DFT results

compound  case  method  remark  result
OH occupying one S site in an unsupported 1T-phase HfS<sub>2</sub> monolayer  -  dielectric-dependent range-separated hybrid r2SCAN  depends on the cell's size; such values missed their lab check  transition level above valence band (0/-1) 2.31 eV; transition level below conduction band (0/-1) 0.74 eV; transition level relative to the vacuum level (0/-1) -5.18 eV
reactant complex (RC) for the insertion reaction WOCl<sub>4</sub> + SiCl<sub>2</sub> → WO(SiCl<sub>3</sub>)Cl<sub>3</sub> in the gas phase  singlet  ωB97M-V//ωB97X-D3(BJ)  not checked against measurements  enthalpy at 298 K relative to the separated reactants -33.4 kJ/mol
one H2O molecule on free-standing monolayer 1H-MoS2 with one Mo vacancy  -  r2SCAN+rVV10  r2SCAN+rVV10 missed its lab check on the few such cases measured  adsorption energy (in its physisorption well, negative if bound) -0.192 eV
substrate-free ZrO<sub>2</sub> film 8 cation layers thick, cut parallel to the (100) plane of the tetragonal P42/nmc crystal  indexed on a 3.6 × 3.6 × 5.2 Å cell, with 5 H2O taken up on each face per 37 Å² cell  r2SCAN+rVV10  not checked against measurements  mean bond length of OH bound to 3 cations (at the surface) 2.29 Å; mean Bader charge of OH bound to 3 cations (at the surface) -0.70 e; mean Bader charge of H2O bound to no cations (at the surface) -0.01 e; mean bond length of H2O bound to 1 cation (at the surface) 2.36 Å; mean Bader charge of H2O bound to 1 cation (at the surface) -0.02 e
perovskite CaTiO3 with 5 Hf for Ti in 8 formula units  one quasi-random cell, stress-free, space group P1  r2SCAN+rVV10  not checked against measurements  mean bond length of Ca 2.448 Å; shortest bond of Ca 2.298 Å; effective coordination number of Ca 6.8; largest displacement of Ca from its ideal site 0.35 Å; mean bond length of Ti 1.956 Å; shortest bond of Ti 1.864 Å
gas-phase dissociation HfCpMe⁺ → HfCp + CH3⁺  -  ωB97M-V//ωB97X-D3(BJ)  not checked against measurements  dissociation energy at 0 K 6.78 eV
gaseous CF2=CH  name: 2,2-difluorovinyl radical  r2SCAN-D4//ωB97X-D3(BJ)  not checked against measurements  vertical ionization energy 10.46 eV; vertical electron affinity 1.03 eV; anion vertical detachment energy 2.35 eV
isolated neutral Kr–Re diatomic system  lowest electronic state found, relative to the separate atoms  scalar-relativistic PBE0  not checked against measurements; lacks spin-orbit coupling, which matters here  interaction energy (3 Å apart) 0.287 eV; interaction energy (3.25 Å apart) 0.145 eV; interaction energy (3.5 Å apart) 0.066 eV; interaction energy (3.75 Å apart) 0.026 eV
amorphous SiO2 with 4.1 OH per nm²  reaction C8H11O2Si* + H* → C6H6 + C2H6O2Si* at a full inhibitor layer of trimethoxy(phenyl)silane (bound by SiPh(OMe)3 + H* → SiC8H11O2* + CH4O; 2.1 per nm²), 1.45 nm² cell  transition-state theory on ωB97M-V//r2SCAN+rVV10  r2SCAN+rVV10 missed its lab check on layers' densities and losses; one patch of a glass that a learned potential made; the slab has a lower form  log10 of the net rate per site in s⁻¹, ignoring competing reactions (150 °C) -9.1; log10 of the net rate per site in s⁻¹, ignoring competing reactions (250 °C) -5.0; log10 of the net rate per site in s⁻¹, ignoring competing reactions (350 °C) -2.2; log10 of the net rate per site in s⁻¹, ignoring competing reactions (450 °C) -0.1
free-standing (110) film of 10 cation layers cut from zinc blende (F-43m) ZnO  indexed on a 4.5 × 4.5 × 4.5 Å cell, bare  r2SCAN+rVV10  not checked against measurements  mean bond length in cation layer 1 (counted from the surface, mean of both faces) 1.877 Å; mean bond length in cation layer 2 (counted from the surface, mean of both faces) 1.968 Å; mean bond length in cation layer 3 (counted from the surface, mean of both faces) 1.972 Å; mean bond length in cation layer 4 (counted from the surface, mean of both faces) 1.969 Å; mean bond length in cation layer 5 (counted from the surface, mean of both faces) 1.968 Å
glassy Ga<sub>2</sub>O<sub>3</sub>  Ga atom (bonded to 4 O; 3.96 Å from the defect) at an O vacancy (charge +2; the missing O was bonded to 3 Ga; nearest metals Ga at 1.9 Å, Ga at 2.0 Å, Ga at 2.1 Å, Ga at 2.7 Å and Ga at 2.9 Å)  HSE06 on r2SCAN geometries  such values missed their lab check; a learned potential made the glass  quadrupole coupling C_Q of ⁷¹Ga -21.0 MHz
wz-ZnO with Mg on 25% of all cation sites, ordered into alternate cation layers along c  stress-free, Zn36Mg12O48 cell, single domain  LDA  not checked against measurements  elastic constant C11 216 GPa; elastic constant C12 131 GPa; elastic constant C13 116 GPa; elastic constant C33 214 GPa; elastic constant C44 40 GPa